GGA-PBEsol run on 211 MAX phase Nb2AlC, at 12 GPa finished: D(E) averaged from about 0.2 eV below to about 0.2 eV above E_F = 0.369 states/eV per atom
optB86b-vdW run on GePbCSn [Pmm2, no. 25] finished: D(E) averaged from about 0.2 eV below to about 0.2 eV above E_F = 0.351 states/eV per atom, mean carrier speed at the Fermi energy = 6.256 10⁵ m/s
GGA-PBE run on Cd4SSeTe2 [Pm, no. 6], at 1 GPa finished: volume per atom = 31.2 Å^3/atom
GGA-PBEsol run on hafnium niobium titanium silicide (HfNbTi2Si4) [Pmmm, no. 47], at 2.5 GPa finished: volume per atom = 15.0 Å^3/atom